Simulation summary

Ru(cyclo[C(CHCH3)CHCHCHCHCH])(CH2CHCHCH2) adsorbed on Ru(0001)
functional: r2SCAN+rVV10//rev-vdW-DF2
remark: the same calculation in rev-vdW-DF2 missed its lab check
E$_{form}$ (ref. Ru(s), CH$_4$(g), H$_2$(g)): 10.01 eV

CH2CHCH2 adsorbed on Ir(211) precovered with 3.7 O per nm², 1.09 nm² cell
functional: r2SCAN+rVV10//rev-vdW-DF2
remark: the same calculation in rev-vdW-DF2 missed its lab check on clean surfaces
formation energy with CH$_4$(g) and H$_2$(g) as reference states: 1.75 eV
change in E$_{ads}$ with respect to the pristine surface (positive = less strongly bound): 0.92 eV

TaF adsorbed on Al-terminated Al3Ta(110)
functional: rev-vdW-DF2
remark: this method missed its lab check
E$_{form}$ (ref. Ta(s), HF(g), H$_2$(g)): -0.13 eV

interstitial O in amorphous Ga2O3, at a site where it rests at charge 0 as a peroxide ion, with O bonded to Ga at 1.88 Å, Ga at 2.15 Å, and O bonded to Ga at 1.98 Å, Ga at 2.08 Å, Fermi level at the conduction band minimum, against ½O2
functional: r2SCAN
remark: a learned potential made the glass; not checked against measurements, and a related check on crystals missed; one site in one model
formation energy at charge 0: 0.83 eV
formation energy at charge -2: -2.12 eV

SiBr adsorbed on Mo(110)
functional: rev-vdW-DF2
remark: this method missed its lab check
ΔE$_f$ (vs. SiH$_4$(g), HBr(g), H$_2$(g)): -2.50 eV

interstitial O in amorphous In2O3, at a site where it rests at charge 0 as a peroxide ion, with O bonded to In at 2.13 Å, In at 2.32 Å, and O bonded to In at 2.18 Å, In at 2.20 Å, In at 2.47 Å, Fermi level at the conduction band minimum, against ½O2
functional: r2SCAN
remark: a learned potential made the glass; not checked against measurements, and a related check on crystals missed; one site in one model; the holes would rather be in the valence band
formation energy at charge 0: 0.99 eV

H at an O vacancy site in amorphous In Ga oxide with In and Ga in the atomic ratio 1:2, mean over sites, Fermi level at the conduction band minimum, against ½O2 and ½H2
functional: r2SCAN
remark: a learned potential made the glass; not checked against measurements
formation energy at charge +1: 3.39 eV

cyclic C(O)CCHCHCCHCHCH$_2$ adsorbed on the Rh(211) surface
functional: optB88-vdW//rev-vdW-DF2
remark: the same calculation in rev-vdW-DF2 missed its lab check
ΔE$_f$ (vs. H$_2$O(g), CH$_4$(g), H$_2$(g)): 8.28 eV

CH$_3$N(CH)CH$_3$ on W(110)
functional: RPBE//rev-vdW-DF2
remark: the same calculation in rev-vdW-DF2 missed its lab check
ΔE$_f$ (vs. CH$_4$(g), NH$_3$(g), H$_2$(g)): 3.14 eV

SiC adsorbed on Al$_3$Sc(111) exposing both Al and Sc atoms
functional: optB88-vdW//rev-vdW-DF2
remark: the same calculation in rev-vdW-DF2 missed its lab check
ΔE$_f$ (vs. CH$_4$(g), SiH$_4$(g), H$_2$(g)): 1.82 eV

N-for-O substitution in amorphous In-Zn oxide with 1 In to every 2 Zn, at an O site originally bonded to Zn at 1.88 Å, In at 2.03 Å, In at 2.05 Å, Fermi level at the conduction band minimum, against ½N2 and ½O2
functional: HISS
remark: a learned potential made the glass; not checked against measurements, and a related check on crystals missed; one site in one model
formation energy at charge +1: 5.88 eV
formation energy at charge -1: 3.76 eV

H at an O vacancy site in amorphous Ga Zn oxide with Ga and Zn in the atomic ratio 1:1, mean over sites, Fermi level at the conduction band minimum, against ½O2 and ½H2
functional: HISS
remark: a learned potential made the glass; not checked against measurements; some of its traps are shallow in r2SCAN, and may ionise in a larger cell
formation energy at charge -1: 4.26 eV